1. adsorbate-free Pt (111) facet, surface Pt atom (bonded to 9 Pt, and to C of the adsorbate; 0.1 Å above the adsorbate-free surface's top heavy atom; one of 5 alike) beside the adsorbed product of the step Co(C5H5)(CO)* → Co(C5H5)* + CO* (earlier: CoCp(CO)2 dissociates at its bond to CO), adsorbed at an areal density of 0.94/nm²: r2SCAN ΔSCF on r2SCAN+rVV10 geometries (remark: its lab check passed, but had no case like this; the program warned about the relaxation's electronic state; the product may have lower forms) Pt 4f7/2 binding energy (referenced to the Fermi level, calibrated to one measured line) 71.22 eV, Pt 4f7/2 binding energy shift relative to the substrate peak 0.16 eV, Pt 4f7/2 CLS in the initial-state approximation, relative to the substrate peak -0.18 eV, ΔBE_final(Pt 4f7/2) vs. substrate peak 0.34 eV